Calculated properties

Within r2SCAN meta-GGA, TaNb2 (010) (Cmmm) (13.9 Å film) is found to have a calculated band-gap energy of 0.00 eV.